Within r²SCAN, C18H28Br2 (P-1) is found to have a r2SCAN-calculated gap in the absence of spin-orbit effects of 4.25 eV.

Within r²SCAN, Ac2AuP2O (C2/m) is found to have a r2SCAN-calculated gap in the absence of spin-orbit effects of 0.11 eV.

Within r²SCAN, HgGa2Br8 (C2/m) is found to have a r2SCAN-calculated gap in the absence of spin-orbit effects of 2.48 eV.

Within r²SCAN, Ca6TiO8 (Fm-3m) is found to have a r2SCAN-calculated gap in the absence of spin-orbit effects of 3.98 eV.

KTlCr2O8 (P-3) was studied in r²SCAN, where its r2SCAN-calculated gap in the absence of spin-orbit effects equals 2.42 eV.

K2SiCl6 (Fm-3m) was studied in r²SCAN, where its r2SCAN-calculated gap in the absence of spin-orbit effects equals 3.45 eV.

Within r²SCAN, anticotunnite Cs2S is found to have a r2SCAN-calculated gap in the absence of spin-orbit effects of 2.87 eV.

RbCd(SCN)3 (P21/c) was studied in r²SCAN, where its r2SCAN-calculated gap in the absence of spin-orbit effects equals 3.77 eV.